| crystal | symmetry | theory | remark | formation energy from the elements [eV per atom] |
|---|---|---|---|---|
| HfNbSn₂S₄Se₄ | P1̄ | SevenNet-l3i5 (machine-learned potential) | doubtful: it includes the strain energy of another functional's geometry | -0.7 |